DFT results

compound & space group & method & remark & calculated reach of empty surface states into the gap [eV] & calculated reach of filled surface states into the gap [eV] & calculated part of the gap that surface states fill [eV] \\
\hline
Cd4Te3Se & Pmm2 & a search for surface states (r2SCAN+rVV10) & may differ on a face or cut of like energy & 0.00 & 0.00 & 0.00 \\